| Compound | System | Theory | Remark | Result |
|---|---|---|---|---|
| ferroelectric orthorhombic hafnium oxide | N(O), O site, CN = 3 (Hf), d_avg = 2.10 Å, M = 0 μB (q = +3), 1 μB (q = +2) | HISS | it has rearranged away from the named sites; a lower electronic state was found; the carrier changes its orbital on the way; one vibration describes it poorly; from an extrapolated curve; such barriers missed their lab check, and real ones can be far lower | Eb,n (classical, CC diagram, q = +3 before capture) 0.00 eV |
| monoclinic gallium oxide | (Hf(Ga)–Va(O)) defect complex, 6 O around the Ga site (mean 2.00 Å) and 3 Ga around the O site (mean 1.87 Å), M = 1 μ_B for charge +2, 0 μ_B for charge +1, charge +2 in its metastable form | HISS | one charge is never the lowest (negative U); the pair isn't bound at some charges; the host also self-traps holes; such barriers missed their lab check, and real ones can be far lower | Eb,p (classical, CC diagram, q = +1 before capture) 0.12 eV; Marcus barrier height for hole trapping at the defect with charge +1 0.07 eV |
| alpha-gallium nitride | (Be(Ga)–Ca(Ga)) defect complex, total magnetic moment 0 μB for q = 0 and 1 μB for q = -1 | DFT (r2SCAN) | one vibration describes it poorly; such barriers missed their lab check, and real ones can be far lower | Eb,n (classical, CC diagram, q = 0 before capture) 0.14 eV |
| 4H-silicon carbide | (P(C)–H(i)) defect complex, C_h site, net magnetic moment 0 μB at q = +2 and 1 μB at q = +1, not the lowest-energy form but a metastable one at q = +2 | DFT (r2SCAN) | one charge is never the lowest (negative U); the pair isn't bound at some charges; one vibration describes it poorly; such barriers missed their lab check, and real ones can be far lower | Eb,p (classical, CC diagram, q = +1 before capture) 0.30 eV |